Crystal; System; Functional; Remark; Result
free-standing (001) slab of monoclinic (P21/c) ZrO2 with 4 cation layers; 27 Å² surface cell, 2 H2O added to each of the top and bottom faces; HSE06 on r2SCAN+rVV10 geometries; "this method missed its lab check; sensitive to the arrangement of H; the k-mesh can miss a band edge"; ionisation energy (from the bulk band edge, mean of both faces) 7.10 eV
unsupported (111) nanosheet of 5 cation layers taken from the cubic P-43m polymorph of HfO2; at -3% biaxial strain, bare, held to its symmetry; r2SCAN+rVV10; "not checked against measurements; keeps its phase only while its symmetry is held; the k-mesh can miss a band edge"; "ionisation energy (polarization's positive face) 6.92 eV; ionisation energy (polarization's negative face) 7.51 eV; electron affinity (polarization's positive face) 2.37 eV; electron affinity (polarization's negative face) 2.95 eV; calculated band gap (counting any surface states) 4.56 eV"